* Al5 Mg1 Ni1 (space group P4/mmm, #123): DFT-r2SCAN width of hyperbolic range 0.00 eV, mean interband ε2 from 800 to 2500 nm 55
* Mn4 Nb3 Ti1 (space group P4/mmm, #123): DFT-r2SCAN interband ε2 (0.5 eV) 14, interband ε2 (0.75 eV) 13, interband ε2 (1 eV) 16, interband ε2 (1.25 eV) 22, interband ε2 (1.5 eV) 31, interband ε2 (2 eV) 45
* Al1 Be1 F5 (space group C2/c, #15): DFT-r2SCAN electrons per atom (filled shells, Al 3p) 0.5, band centre from the valence band top (filled shells, Al 3p) -3.50 eV, electrons per atom (filled shells, F 2p) 5.6, band centre from the valence band top (filled shells, F 2p) -1.91 eV
* Cr1 Ga1 O6 Rh1 (space group P4_2nm, #102): DFT-r2SCAN plasma frequency 1.45 eV, rms Fermi velocity 1.71 ×10⁵ m/s, resistivity times mean free path 42.9 ×10⁻¹⁶ Ω m², lowest plasma frequency 1.23 eV, highest plasma frequency 1.80 eV, resistivity times mean free path along best axis 28.7 ×10⁻¹⁶ Ω m²
* Al2 Cr1 La3 O9 (space group P-3m1, #164): r2SCAN+U electron effective mass 0.61 m_e
* C2 Sb1 Sn1 Ti4 (space group P-6m2, #187): DFT-r2SCAN quadrupole coupling size (Sb) 337 MHz, highest NQR line (Sb) 101 MHz
* Ba1 O15 V10 (space group Cmce, #64): DFT-r2SCAN Curie Weiss temperature -248 K [observed: Curie-Weiss temperature = -1156 K (magnetic susceptibility)]
* Co1 Ni1 Sn1 Zr1 (space group F-43m, #216): DFT-r2SCAN reflectance (450 nm) 46 %, reflectance (550 nm) 43 %, reflectance (633 nm) 44 %, reflectance (650 nm) 45 %